Calculated properties

Within HSE06 ΔSCF on r²SCAN+rVV10 geometries, a surface Zr atom (bonded to 7 O, and to O of the adsorbate; 1.7 Å below the adsorbate-free surface's top heavy atom) beside intact adsorbed Si(OEt)4 on hydroxylated m-ZrO$_2$(-111) at a bridging OH coverage of 4.5 nm⁻² (surface concentration Γ = 0.75 nm⁻²) (remark: its lab check passed, but had no case like this; a bond of the surface opens; less sure for a transition metal in a compound) is found to have a XPS chemical shift of Zr 3d5/2 from the substrate component of 0.32 eV.